[transition-state theory on r2SCAN+rVV10] OH-covered m-HfO2(-111) (terminal hydroxyls: 2.3 nm⁻², bridging hydroxyls: 2.3 nm⁻²), reaction O-H* + MoO2Cl2 → O-MoO2Cl* + HCl at a full inhibitor layer of (dimethylamino)trimethylsilane (bound by SiMe3(NMe2) + H* → SiC3H9* + C2H7N; 3.1 per nm²), surface cell area 1.31 nm², p = 10 Pa (remark: not checked against measurements; from a constrained structure, not a true saddle; the products lie above the transition state; with estimated vibrations): log10 of the net rate per site in s⁻¹, ignoring competing reactions (250 °C) = -10.4, log10 of the net rate per site in s⁻¹, ignoring competing reactions (400 °C) = -7.7, log10 of the net rate per site in s⁻¹, ignoring competing reactions (550 °C) = -6.1
[transition-state theory on optB88-vdW//r2SCAN+rVV10] bare tungsten(110), reaction Mo(MeCp)(CO)2(NO) → O* + C8H7MoNO2* (Mo(MeCp)(CO)2(NO) = dicarbonyl(methylcyclopentadienyl)(nitrosyl)molybdenum) at a full inhibitor layer of butanethiol (bound by BuSH → C4H9S* + ½ H2; 6.1 per nm²), surface cell area 1.48 nm², p = 10 Pa (remark: not checked against measurements; a structure isn't fully relaxed; from a constrained structure, not a true saddle; the final products' energy is unknown; the inhibitors move aside, over an unknown barrier; with estimated vibrations): log10 of the net rate per site in s⁻¹, ignoring competing reactions (150 °C) = -58.8, log10 of the net rate per site in s⁻¹, ignoring competing reactions (250 °C) = -48.6, log10 of the net rate per site in s⁻¹, ignoring competing reactions (350 °C) = -41.6
[transition-state theory on r2SCAN+rVV10] bare TiN(100), reaction Y(MeCp)3 → Y(MeCp)2* + MeCp* (Y(MeCp)3 = tris(methylcyclopentadienyl)yttrium) at a full inhibitor layer of aniline (bound by aniline → C6H6N* + ½ H2; 4.5 per nm²), 1.78 nm² cell, gas at 10 Pa (remark: not checked against measurements; a surface atom is drawn up, over an unknown barrier; from a constrained structure, not a true saddle; its electronic state is in doubt; the final products' energy is unknown; with estimated vibrations): log10 of the net rate per site in s⁻¹, ignoring competing reactions (150 °C) = -57.5, log10 of the net rate per site in s⁻¹, ignoring competing reactions (250 °C) = -47.0, log10 of the net rate per site in s⁻¹, ignoring competing reactions (350 °C) = -39.8
[transition-state theory on optB88-vdW//r2SCAN+rVV10] bare ruthenium(0001), reaction Hf(NMe2)4 → C8H23HfN4* + H* (by C-H scission; Hf(NMe2)4 = tetrakis(dimethylamido)hafnium) at a full inhibitor layer of octylphosphonic acid (bound by OctPO3H2 → PC8H18O3* + ½ H2; 5.7 per nm²), surface cell area 1.57 nm², p = 10 Pa (remark: not checked against measurements; a structure isn't fully relaxed; a surface atom is drawn up, over an unknown barrier; from a constrained structure, not a true saddle; the final products' energy is unknown; with estimated vibrations): log10 of the net rate per site in s⁻¹, ignoring competing reactions (150 °C) = -110.1, log10 of the net rate per site in s⁻¹, ignoring competing reactions (250 °C) = -90.4, log10 of the net rate per site in s⁻¹, ignoring competing reactions (350 °C) = -76.9
[transition-state theory on r2SCAN+rVV10] hydroxylated α-cristobalite SiO2(101) (4.9 single silanols/nm²), reaction O-H* + Ru(tmm)(CO)3 → O-Ru(CO)3(tmm·H)* (Ru(tmm)(CO)3 = tricarbonyl(trimethylenemethane)ruthenium) at a full inhibitor layer of (dimethylamino)trimethylsilane (bound by SiMe3(NMe2) + H* → SiC3H9* + C2H7N; 2.5 per nm²), surface cell area 1.63 nm², p = 10 Pa (remark: not checked against measurements; from a constrained structure, not a true saddle; the product can fall back, so it assumes a further step that takes 1 s; with estimated vibrations): log10 of the net rate per site in s⁻¹, ignoring competing reactions (150 °C) = -24.7, log10 of the net rate per site in s⁻¹, ignoring competing reactions (250 °C) = -22.7, log10 of the net rate per site in s⁻¹, ignoring competing reactions (350 °C) = -21.3